Computed values

* BeZn4Se5 (I-4): PET-OMAD-S (machine-learned potential) volume 21 Å³ per atom